Simulation summary

Calculations on the reaction MoO2Cl2 → MoO2Cl* + Cl* at a full inhibitor layer of aniline (bound by aniline → C6H6N* + ½ H2; 2.0 per nm²) on clean W(110) (1.48 nm² cell, gas at 10 Pa) with transition-state theory on rev-vdW-DF2//r2SCAN+rVV10 (remark: not checked against measurements; an unconfirmed saddle; the product can fall back, so it assumes a further step that takes 1 s; with estimated vibrations) yield a log₁₀ of the net reaction rate per surface site (s⁻¹) at 250 °C, side reactions ignored of 4.1, a log₁₀ of the net reaction rate per surface site (s⁻¹) at 400 °C, side reactions ignored of 3.5 and a log₁₀ of the net reaction rate per surface site (s⁻¹) at 550 °C, side reactions ignored of 2.9.